Q: What does DFT-r2SCAN give for Y4Ga2N (I4/mmm, No. 139)?
A: The colour CIELAB (L*) is 72, the colour CIELAB (a*) is -1, the colour CIELAB (b*) is 3 and the colour CIELAB (C*) is 3.

Q: What does DFT-r2SCAN give for ZrCuZn5 (P4/mmm, No. 123)?
A: The colour CIELAB (L*) is 73, the colour CIELAB (a*) is -4, the colour CIELAB (b*) is 0.00 and the colour CIELAB (C*) is 4.

Task: estimate the DFT-r2SCAN result for RhIr2Ga3 (P4/mmm, No. 123).
Answer: colour CIELAB (L*) 74, colour CIELAB (a*) 1, colour CIELAB (b*) 0.00 and colour CIELAB (C*) 1

Q: What does DFT-r2SCAN give for La2RhPt9 (Cmmm, No. 65)?
A: The colour CIELAB (L*) is 83, the colour CIELAB (a*) is -1, the colour CIELAB (b*) is 3 and the colour CIELAB (C*) is 3.

Q: What does DFT-r2SCAN give for La5Sn3N (P63/mcm, No. 193)?
A: The colour CIELAB (L*) is 73, the colour CIELAB (a*) is -4, the colour CIELAB (b*) is 1 and the colour CIELAB (C*) is 4.

Q: What does DFT-r2SCAN give for La3Rh2Zn4 (C2/m, No. 12)?
A: The colour CIELAB (L*) is 77, the colour CIELAB (a*) is 0.00, the colour CIELAB (b*) is -1 and the colour CIELAB (C*) is 1.

Task: estimate the DFT-r2SCAN result for Nb2Co2Pd (P4/mbm).
Answer: colour CIELAB (L*) 79, colour CIELAB (a*) 1, colour CIELAB (b*) -2 and colour CIELAB (C*) 3

Task: estimate the DFT-r2SCAN result for Y3Mg3Ir2Zn (P-62m, No. 189).
Answer: colour CIELAB (L*) 81, colour CIELAB (a*) 0.00, colour CIELAB (b*) 1 and colour CIELAB (C*) 1

Q: What does DFT-r2SCAN give for YHfRh (Pnma, No. 62)?
A: The colour CIELAB (L*) is 73, the colour CIELAB (a*) is 5, the colour CIELAB (b*) is 1 and the colour CIELAB (C*) is 6.

Q: What does DFT-r2SCAN give for Pt9Cu3B5 (P-62m)?
A: The colour CIELAB (L*) is 78, the colour CIELAB (a*) is 3, the colour CIELAB (b*) is 8 and the colour CIELAB (C*) is 8.

Q: What does DFT-r2SCAN give for V2MoRu3 (P4/mmm)?
A: The colour CIELAB (L*) is 84, the colour CIELAB (a*) is 0.00, the colour CIELAB (b*) is 0.00 and the colour CIELAB (C*) is 0.00.

Q: What does DFT-r2SCAN give for Pt6GaSi (I-42m, No. 121)?
A: The colour CIELAB (L*) is 80, the colour CIELAB (a*) is -1, the colour CIELAB (b*) is 1 and the colour CIELAB (C*) is 1.

Q: What does r2SCAN+rVV10 give for InSb2Te4 (Cmcm)?
A: The colour CIELAB (L*) is 86, the colour CIELAB (a*) is -2, the colour CIELAB (b*) is -1 and the colour CIELAB (C*) is 2.

Q: What does DFT-r2SCAN give for RhPd2PtSn2 (Pmc21)?
A: The colour CIELAB (L*) is 79, the colour CIELAB (a*) is 2, the colour CIELAB (b*) is 6 and the colour CIELAB (C*) is 6.

Q: What does DFT-r2SCAN give for BaSrGe3 (Cmmm, No. 65)?
A: The colour CIELAB (L*) is 67, the colour CIELAB (a*) is 2, the colour CIELAB (b*) is 0.00 and the colour CIELAB (C*) is 2.

Q: What does DFT-r2SCAN give for Zr2Cu3Ga (Fmmm, No. 69)?
A: The colour CIELAB (L*) is 80, the colour CIELAB (a*) is -1, the colour CIELAB (b*) is 9 and the colour CIELAB (C*) is 9.

Q: What does DFT-r2SCAN give for Sr2AgAu3Al4 (P-4m2, No. 115)?
A: The colour CIELAB (L*) is 85, the colour CIELAB (a*) is -1, the colour CIELAB (b*) is 1 and the colour CIELAB (C*) is 1.

Task: estimate the DFT-r2SCAN result for Ti5Al2Sn (I4/mmm, No. 139).
Answer: colour CIELAB (L*) 77, colour CIELAB (a*) 0.00, colour CIELAB (b*) -1 and colour CIELAB (C*) 1

Task: estimate the DFT-r2SCAN result for Ca4GaSn (C2/c, No. 15).
Answer: colour CIELAB (L*) 77, colour CIELAB (a*) -4, colour CIELAB (b*) 4 and colour CIELAB (C*) 5

Task: estimate the r2SCAN+rVV10 result for LaBiSb2 (P4/mmm, No. 123).
Answer: colour CIELAB (L*) 84, colour CIELAB (a*) 0.00, colour CIELAB (b*) 1 and colour CIELAB (C*) 1

Q: What does DFT-r2SCAN give for ScCoRuAl (F-43m, No. 216)?
A: The colour CIELAB (L*) is 73, the colour CIELAB (a*) is -1, the colour CIELAB (b*) is 5 and the colour CIELAB (C*) is 5.

Q: What does DFT-r2SCAN give for Y2ScCu6 (P6/mmm, No. 191)?
A: The colour CIELAB (L*) is 84, the colour CIELAB (a*) is 8, the colour CIELAB (b*) is 20 and the colour CIELAB (C*) is 22.

Task: estimate the DFT-r2SCAN result for BaRu4Sn6 (I-42m, No. 121).
Answer: colour CIELAB (L*) 74, colour CIELAB (a*) -1, colour CIELAB (b*) -4 and colour CIELAB (C*) 4

Task: estimate the DFT-r2SCAN result for Ba3Ag2Zn (P4/mmm).
Answer: colour CIELAB (L*) 67, colour CIELAB (a*) -2, colour CIELAB (b*) -18 and colour CIELAB (C*) 18